Simulation summary

PBEsol run on Ir(111) with a (2×2) O adlayer at quarter-monolayer coverage in fcc hollows, band of the Ir-H stretch of IrH bonded to 9 Ir (one mode per cell) at the reacting site after the step Pt(MeCp)Me3 → C9H15Pt* + H* (Pt(MeCp)Me3 dissociates at a C-H bond of the ring's methyl), 1.0 nm² cell (remark: such values missed their lab check in r2SCAN+rVV10; the product may have lower forms) finished: harmonic vibrational wavenumber ν̃ = 2173 cm⁻¹